We ran DFT-r2SCAN on rhombohedral CsAg₃S₈ (space group R3̄m, #166) and found that its magnetic moment is 0.00 Bohr magnetons per atom.